Compound, Case, Functional, Remark, Result
alpha-quartz SiO2, "carbon incorporated on the silicon sublattice complexed with sulfur incorporated on the oxygen sublattice, charge +1, spin 1/2, about C1 symmetry, nucleus: S with 1 Si at 2.09 Å, part of the defect and with the most spin", r2SCAN on HSE06 geometries, the isotropic part lacks core polarization, isotropic ³³S hyperfine coupling a 37.7 MHz; axial ³³S hyperfine coupling b (A∥ = a + 2b) 81.5 MHz
ferroelectric orthorhombic HfO2, "carbon incorporated on the oxygen sublattice complexed with silicon incorporated on the hafnium sublattice, charge +1, spin 1/2, on the O site with 4 Hf at a mean 2.18 Å, about C1 symmetry, nucleus: C with 1 O at 1.43 Å, 1 Si at 1.85 Å and 2 Hf at 2.35 to 2.82 Å, part of the defect and with the most spin", DD-PBE0 on HSE06 geometries, the electron may be partly the host's own, isotropic ¹³C hyperfine coupling a 88.1 MHz; axial ¹³C hyperfine coupling b (A∥ = a + 2b) 68.6 MHz; net spin on the atom (in its Voronoi cell) 0.719 electrons